Simulation summary

When the reaction [C5H7N2]* + Ru(tmm)(CO)3 → [C5H7N2]Ru(tmm)(CO)2* + CO (Ru(tmm)(CO)3 = tricarbonyl(trimethylenemethane)ruthenium) at a full inhibitor layer of 1,3-dimethylimidazol-2-ylidene (bound by IMe → C5H7N2* + ½ H2; 3.8 per nm²), less one molecule per cell, on bare Ru(0001) (1.57 nm² cell) is calculated with optB88-vdW//r2SCAN+rVV10 (remark: not checked against measurements), the E(adsorbed products) − E(separated reactants) is 0.22 eV and the E(separated products) − E(separated reactants) is 1.41 eV.
We ran ωB97M-V//ωB97X-D3(BJ) on dissociative ionization of gas-phase IrO2F2 by electron impact to give IrOF2⁺ + O + 2e⁻ (remark: not checked against measurements) and found that its minimum energy thermochemically required for the reaction at 0 K is 13.43 eV.
When the reaction Cu(acac)2* → Cu(CH3C(O)CHC(CH2)O)(acac)* + H* on Al-terminated θ-CuAl2(001) (acac: acetylacetonate) is calculated with harmonic transition-state theory on rev-vdW-DF2 (remark: this method missed its lab check on barriers; the surface itself rearranges; a bond is so stretched that an adsorbate may be little more than its pieces; it probably has a faster way to split), the lg(k_rev/s⁻¹) at 300 °C, site-normalised, unit coverages is 0.7.
We ran PW6B95-D3(BJ)//ωB97X-D3(BJ) on the product complex for the gas-phase ligand-exchange reaction Sn(CH3)4 + AlH3 → SnH(CH3)3 + AlH2(CH3) (singlet) (remark: not checked against measurements) and found that its 298 K enthalpy referenced to the isolated reactants is -66.0 kJ/mol.
We ran r2SCAN+rVV10 on an individual hydrogen atom on otherwise adsorbate-free W2N(001) with a tetragonal β-Mo2N-type lattice (remark: this method missed its lab check on barriers; the slab's magnetism may be an artefact; the surface is metastable, as it has a lower form) and found that its minimum activation energy for surface diffusion by hopping is 0.367 eV.
We ran r2SCAN+rVV10 on the reaction O-H* + Ru(cymene)(chd) → O-Ru(chd)(cymene·H)* (Ru(cymene)(chd) = (1,3-cyclohexadiene)(p-cymene)ruthenium) on methylated a-SiO2 slab modeling SiOCH, bearing 2.8 Si-CH3 groups and 1.4 OH groups per nm² (1.45 nm² cell) (remark: not checked against measurements; one patch of a glass that a learned potential made; the slab may have a lower form) and found that its E(adsorbed products) − E(separated reactants) is -0.23 eV.
When the gas-phase dissociative electron attachment e⁻ + MoF5(NHtBu) → MoF4(NHtBu) + F⁻ is calculated with r2SCAN-D4//ωB97X-D3(BJ) (remark: not checked against measurements), the minimum energy thermochemically required for the reaction at 0 K is 0.37 eV.
When the Hf vacancy in ferroelectric orthorhombic hafnium(IV) oxide (net spin 0 μB at charge -2 and 1 μB at charge -3, in a metastable form at charge -3) is calculated with r²SCAN (remark: one charge is never the lowest (negative U); this method missed its lab check), the (2-/3-) charge transition level above the VBM is 1.18 eV and the (2-/3-) charge transition level below the CBM is 3.76 eV.
We ran HSE06 on arsenic-substituted Al0.75Sc0.25N in the wurtzite structure at an anion-site concentration of 4.17% (stress-free, one quasi-random Al36Sc12N46As2 cell, single domain) (remark: the same calculation in r2SCAN+rVV10 missed its lab check) and found that its piezoelectric charge coefficient (d33) is 11.2 pm/V, its piezoelectric charge coefficient (d31) is -4.2 pm/V, its piezoelectric charge coefficient (d15) is -2.5 pm/V and its d33,f piezo coefficient of a clamped thin film (c-axis direction) is 7.51 pm/V.
We ran optB88-vdW//rev-vdW-DF2 on the elementary step Al(CH3CH(CH2)CH3)2(Me-amd)* → Al(CH3CH(CH2)CH3)(Me-amd)* + CH3CH(CH2)CH3* over RhAl(110) with mixed Al/Rh termination (Me-amd: N,N'-dimethylacetamidinate) (remark: this method puts whole depositions too far uphill) and found that its surface reaction energy ΔE, each adsorbate in its own cell is -0.36 eV.
When Si on Ga's site with added H (charge +2; 2.2 Å into the amorphous InGaZnO4 from the interface; nearest its centre are O at 1.1 Å, Zn at 1.9 Å and O at 1.9 Å) in a stack of amorphous Al2O3 on amorphous InGaZnO4 is calculated with PBEsol on HSE06 geometries (remark: atoms' shifts narrowly missed their lab check; one small model of the interface; includes a wider rearrangement of the stack), the change in initial-state O 1s binding energy caused by the defect at one atom 1.1 Å from its centre is 0.91 eV, the change in initial-state Zn 2p binding energy caused by the defect at one atom 1.9 Å from its centre is 0.38 eV, the defect-induced ΔEB(O 1s) (initial state, one atom 1.9 Å from the defect center, lower of 2 distinct values there) is 0.19 eV, the defect-induced O 1s core-level binding energy shift (initial-state approximation, single atom at 1.9 Å from the defect centre, higher-valued of 2 groups there) is 1.20 eV, the change in initial-state Ga 2p binding energy caused by the defect at one atom 2.0 Å from its centre is 0.61 eV and the change in initial-state O 1s binding energy caused by the defect at one atom 2.8 Å from its centre is 0.82 eV.
We ran PBE0-D3(BJ)//ωB97X-D3(BJ) on the gas-phase dissociation tBuCOOH → (CH3)2CC(O)OH + CH3 (parent molecule: pivalic acid) (remark: not checked against measurements) and found that its bond cleavage energy at 0 K is 3.12 eV.
When V_O with 2 N substituting for 2 adjacent O, near the amorphous HfO2/amorphous In2O3 interface (0.6 Å into the amorphous In2O3 from interface 1) is calculated with HISS (remark: one site in one model; the glass itself may hold the carrier; the defect moves or rebonds away from this site; includes a wider rearrangement of the stack; an unsure charge correction; the same calculation in HSE06 missed its lab check), the Fermi level above the amorphous In2O3 VBM at which charge states +3 and +2 have equal formation energy is 2.88 eV.
When the reaction CHCHCHC* → CCHCHC* + H* on Co(0001) is calculated with optB88-vdW//rev-vdW-DF2 (remark: the same calculation in rev-vdW-DF2 missed its lab check), the activation energy (Ea) relative to the adsorbed reactant state is 0.45 eV.
When the binding of HSO4⁻ to [TaO(OH)3(H2O)2] in water with uptake of one H⁺ to form [Ta(SO4)(OH)3(H2O)2] and H2O (ligand, in any protonation state: sulfate) is calculated with r2SCAN-D4/SMD//B3LYP-D4 with 12 explicit outer waters (remark: not checked against measurements, and ωB97M-V/SMD's mean absolute error on binding constants is 1.8 log units), the decadic logarithm of Keq at 25 °C is 2.5.
We ran HSE06 on a substitutional Ti impurity in cubic diamond (carbon) (remark: this method missed its lab check) and found that its lowest stable charge state q is -1 e.
We ran HSE06 on a H interstitial defect in hexagonal lanthanum sesquioxide [No. 164] (in the lowest form on its migration path) (remark: a rival form or path lies close; not checked against measurements) and found that its lowest of the three principal elastic dipole components, charge +1, Fermi level pinned to the VBM (positive = lattice dilation) is 1.7 eV, its median eigenvalue of Pij for q = +1 and EF = Ev (positive = lattice expansion) is 4.7 eV and its maximum principal elastic dipole, charge +1, EF − E_VBM = 0 (positive for expansion) is 8.5 eV.
When one Hf atom filling a monovacancy 3.1 Å beneath the W(100) surface is calculated with rev-vdW-DF2, the vertical position of Hf above the clean surface's outermost atoms is -3.04 Å, the Hf displacement from the ideal lattice site is 0.03 Å, the nearest-neighbor Hf–W distance is 2.77 Å, the q_Bader(Hf) is 1.14 e and the max. host atom displacement is 0.06 Å.
When an O atom (bonded to 2 In and 2 Zn; 2.87 Å from the defect) at an O vacancy (charge +2; the missing O was bonded to 2 In, 1 Ga and 1 Zn; nearest metals Ga at 2.0 Å, In at 2.1 Å, In at 2.5 Å, Zn at 2.6 Å and Zn at 3.2 Å) in amorphous mixed oxide of indium, gallium and zinc in the atomic proportions 4:2:3 is calculated with HSE06 on r2SCAN geometries (remark: such values missed their lab check; a learned potential made the glass), the NQCC C_Q for ¹⁷O is -2.38 MHz.
When rutile-type TiO2 with 1 Sc and 1 Ta substituted on the Ti sublattice per 16-formula-unit cell (lowest arrangement found, stress-free, space group Fmm2, the ideal rutile cell's axes a ≤ b) is calculated with PBEsol on r2SCAN+rVV10 geometries (remark: not checked against measurements; its symmetry isn't settled), the average BEC of Sc along a is 4.44 e, the mean Sc BEC along b is 4.44 e, the average Born effective charge of Sc along the c axis is 5.18 e, the average BEC of O along a is -3.08 e, the mean O BEC along b is -3.08 e and the average Born effective charge of O along the c axis is -3.70 e.
When the H-vacancy pair (H_i–V_Si) in diamond cubic elemental silicon (net spin 1 μB at charge 0 and 2 μB at charge -1) is calculated with HSE06 (remark: the spin is unsure; the carrier changes its orbital on the way; from an extrapolated curve; such barriers missed their lab check, and real ones can be far lower), the height of the crossing point above the initial-state minimum in the configuration coordinate diagram, electron capture at q = 0 is 0.01 eV.
We ran LAK on r2SCAN geometries on an O atom (bonded to 2 Ga and 1 Zn at 1.89 to 1.98 Å) in low-density a-InGaZnO4 (ρ = 4.75 g/cm³) (defect-free, quenched sample 2) (remark: such values missed their lab check; a learned potential made the glass) and found that its NQCC C_Q for ¹⁷O is -4.29 MHz.
When the band of the bend of GeH bonded to three Ge (2 modes per cell) at the reacting site before the step SiH4(g) → SiH3* + H* (at two bonded surface atoms (bare Ge and bare Ge)) on H-terminated Ge(110) (apart from the reaction site) (1.4 nm² cell) is calculated with r2SCAN+rVV10 (remark: not checked against measurements; this method's intensities are noisy on Si and Ge, and weak ones by twofold or more), the integrated IR absorption intensity per cell, polarised along the surface normal is 0.6 km/mol.
When Mo(100) slab, initially bare, with F surface coverage of 15.2 atoms per square nanometre (0.79 nm² cell) is calculated with r2SCAN+rVV10 (remark: r2SCAN+rVV10's magnetism here may be an artefact), the mean net atomic charge (Bader) of added F with 2 Mo neighbours is -0.66 e and the mean length of the F-Mo bonds formed by added F with Mo coordination number 2 is 2.073 Å.